DFT results

Task: estimate the r2SCAN+rVV10 result for WMo2S2Se2Te2 (P3m1) (P3m1 order with 4% unlike pairs) (remark: doubtful: a label or description may not fit the structure that was computed).
Answer: E$_{rel}$ (reference: P3m1 ordering, 0% unlike pairs) -1.290 meV per atom